DFT results

monoclinic Cd₄SSe₂Te in Pm, No. 6, +2% biaxial strain parallel to (001) | PBEsol (remark: doubtful: the gap is so narrow that the bands may be inverted) | average electron effective mass 0.05 m_e
monoclinic GeSi₃O₈ in C2/m, No. 12 | rSCAN | average electron effective mass 0.47 m_e
tetragonal TaNbO₅ (tantalum niobium oxide) in I4mm, No. 107, at 2 GPa | PBEsol | average electron effective mass 0.38 m_e
Bi₄S₃Te₃, 2D sheet | PBE+D3(BJ) | average electron effective mass 0.14 m_e
WMoO6 in P21 | PBEsol (remark: doubtful) | average electron effective mass 0.46 m_e
h-BN | non-SCC DFTB+LJ (tight binding) | average electron effective mass 0.57 m_e
Ge5Si11 in Pm, +1% biaxial strain in the (001) plane | r²SCAN | average electron effective mass 0.27 m_e
monoclinic Mo₃WS₃Te₅ in Pm, No. 6, at 1 GPa | rev-vdW-DF2 (remark: doubtful) | average electron effective mass 0.58 m_e